Y4ClF3, sheet; GGA-PBE; formation energy: -2.23 eV per atom
HgSnN2 [R3m], (11-20) surface, 7.1 Å film; GGA-PBEsol; mean distance to the nearest neighbour: 2.050 Å; distance between the film's outermost nuclei: 6.163 Å; shortest distance between two atoms: 1.975 Å